rhombohedral lead magnesium tin selenide (Pb2Mg2SnSe5) in No. 160 | DFT-PBEsol | volume: 25 Å³ per atom